HSE06-D3(BJ)//r2SCAN+rVV10 run on SiO2(101) surface in the α-cristobalite phase with a silanol number of 4.9 OH/nm² (single silanols), etch step (*NH)SiF2(CH3) + HF(g) → *NH2 + SiF3(CH3)(g) (HF breaking the last Si-N back bond), 1.63 nm² cell (remark: not checked against measurements) finished: reactant adsorption energy (negative if bound) = -0.49 eV, reaction energy from separated reactants to separated products = -0.43 eV, ΔE on going from isolated reactants to isolated products at the preferred site among those tested = -0.54 eV, energy of reaction from infinitely separated reactants to surface-bound products prior to desorption = -0.94 eV, E_des of the gaseous product = 0.51 eV